DFT results

MoReS<sub>4</sub> [Cm] by r2SCAN+rVV10+SOC => calculated smallest direct gap 0.502 eV
F<sub>6</sub>InRh [C2/m], nanosheet, 3-layer by HSE06+D3 (remark: doubtful) => m<sub>h</sub>* (harmonic average over directions) 4.892 m_e
BaCs<sub>2</sub>S<sub>4</sub>Th [P2/m], neutral S<sub>Th</sub> defect, 32-atom supercell, referenced to the pure elements by HSE06 (remark: doubtful: it includes the strain energy of another functional's geometry) => defect formation energy 9.1 eV
O<sub>8</sub>Ta<sub>2</sub>Zn<sub>3</sub> [C2/c] by HSE06 (remark: doubtful: it includes the strain energy of another functional's geometry) => formation energy per atom -2.3 eV/atom